Calculated properties

NbTa63N64 (Fm-3m)
functional: PBEsol
average volume per atom: 10.5 Å3/atom